DFT results

formula	symmetry	functional	result
tetragonal FeRhSi	#129	r2SCAN	largest spin moment within a sphere 2.71 μB
orthorhombic CeNpS3	#62	r2SCAN	largest spin moment within a sphere 3.61 μB; best other order less best altermagnet -11 meV per magnetic atom
orthorhombic TiCrB3	#63	r2SCAN	largest spin moment within a sphere 1.38 μB
tetragonal Cr4Al3	#139	r2SCAN	largest spin moment within a sphere 2.37 μB
A15 V3Ni	-	r2SCAN	largest spin moment within a sphere 0.45 μB
trigonal Sr2Co3	#164	r2SCAN+rVV10	largest spin moment within a sphere 1.81 μB
RbFe2AuCl8	P-1	r2SCAN+U+rVV10	largest spin moment within a sphere 3.87 μB
UCu4Au	F-43m	r2SCAN	largest spin moment within a sphere 2.25 μB
monoclinic K2BaPaTe4	#10	r2SCAN+rVV10	largest spin moment within a sphere 1.06 μB
monoclinic Sc4FeAl	#15	r2SCAN	largest spin moment within a sphere 2.11 μB
BaGd2O4	Pnma	r2SCAN	largest spin moment within a sphere 6.85 μB; best other order less best altermagnet -1.7 meV per magnetic atom
monoclinic Ti6CoPd5	#12	r2SCAN	largest spin moment within a sphere 1.49 μB